| compound | system | method | remark | adsorption energy, defined as E(adsorbate/surface) − E(surface) − E(free adsorbate) [eV] |
|---|---|---|---|---|
| AlMe2Cl adsorbed on fluorinated monoclinic HfO2(001), with 7.6 bridging F per nm² | molecular adsorption, coverage 0.95 nm⁻² | RPA@PBEsol//r²SCAN+rVV10 | not checked against measurements; one of several forms of this termination; counts from the monomer, though the vapour can be largely dimers; the surface is metastable, as it has a lower form | -1.94 |